DFT results

Crystal & Symmetry & Theory & Remark & Lowest optical-branch frequency at the BZ center (negative for an imaginary mode) [cm^-1] \\
\hline
FeRhPd & P4/nmm & PBEsol & - & 87.23 \\
ordered MnP0.5As0.5 & Pmn2_1 & PBEsol & - & 154.6 \\
SrAuZn3 & I4mm & PET-OMat-S (machine-learned potential) & - & 59.78 \\
CaYCu2Ge2 & P-3m1 & PBEsol & - & 33.01 \\
Sc3In2Te6 & C2/m & PET-OMat-S (machine-learned potential) & - & 50.30 \\
ZrVSb & I4/mmm & PET-OMAD-S (machine-learned potential) & - & 64.49 \\
IrPt4Ni5 & P4/mmm & PET-OMat-S (machine-learned potential) & - & 45.52 \\
Sr5Ca2 & C2/c & PET-OMAD-S (machine-learned potential) & - & 41.97 \\
YGa4 & Imma & PET-OMat-S (machine-learned potential) & - & 57.37 \\
Zr5CN4 & Immm & PBEsol & - & 137.1 \\
VMnFeGa & F-43m & PET-OMat-S (machine-learned potential) & - & 203.8 \\
Mg2MnPd3 & P-3m1 & PBEsol & not the ground state & 63.15 \\
Sb3AsSe6 & P21/m & PET-OMat-S+D3(BJ) (machine-learned potential) & - & 18.15 \\
MgIr2Sn2 & P-3m1 & PET-OMat-S (machine-learned potential) & - & 73.26 \\
Ti7Ni6 & R-3m & SevenNet-l3i5 (machine-learned potential) & - & 61.49 \\
Ra2LaOsO6 & Fm-3m & PBEsol & not the ground state & 39.55 \\
ordered In0.6Al0.4P & Cm & PET-MAD-S 1.6 (machine-learned potential) & - & 64.89 \\
Ba2SrCa & R3m & PBEsol & - & 24.09 \\
Ca4AuSnN2 & Amm2 & PET-MAD-S 1.6 (machine-learned potential) & - & 54.73 \\
Rh4Cu & I4/m & PBEsol & - & 172.2 \\
TiIrAu & C2/m & PET-OMAD-S (machine-learned potential) & - & 53.00 \\
ordered Sn0.5Ge0.25Si0.25O2 & Imm2 & rigid-ion Morse (force field) & - & -120.4 \\
Mn5Fe2Ni3 & Cmmm & SevenNet-0 (machine-learned potential) & - & 40.14 \\
Ta2NbMo8 & C2/m & PBEsol & - & 108.7 \\